Computed values

We ran PET-OMat-S (machine-learned potential) on YHf4Mn5 (space group P4/mmm, tetragonal) and found that its mean atomic volume is 16.6 A^3/atom.

We ran SCAN on Mg3VRh4 (space group R-3m) (remark: doubtful: it includes the strain energy of another functional's geometry) and found that its heat of formation is -0.60 eV atom⁻¹.